First-principles data

bare rutile TiO2(110), C atom (in CHO2; bonded to H and 2 O) of reacted HCOOH (split into CHO2 (on Ti) and H (on O)), coverage 0.87 per nm²; r²SCAN ΔSCF on r²SCAN+rVV10 geometries (remark: other products may be lower; less sure, as electrons probably drifted into a level that the hole pulls down); core-level C 1s binding energy (from the vacuum level of the adsorbate-free surface, calibrated to one measured line) 294.53 eV
BF2-OSi(OH)3 + F⁻ reaction in water (B-O cleavage, borosilicate glass cluster model), 3 added explicit waters, c(etchant) = 1 mol/L, along the associative path; DLPNO-CCSD(T)/CBS//B3LYP-D4 plus ωB97M-V/SMD solvation (remark: this method missed its lab check; the vibrations don't confirm a saddle); Gibbs energy of the second transition state relative to the separated reactants (B-F forms, B-O breaks and H transfer, 25 °C) 23.6 kJ/mol